[DFT (LDA)] CoRu3Si8 (Pm-3m): density of states within about 0.4 eV of the Fermi level = 0.517 states/eV per atom
[GFN1-xTB (tight binding)] NbSSe7W3 (P3m1), +2% [1-100] uniaxial strain: density of states within about 0.4 eV of the Fermi level = 0.289 states/eV per atom, energy relative to the unstrained cell = 3.268 meV/atom, uniaxial stress, positive in tension = 2.811 GPa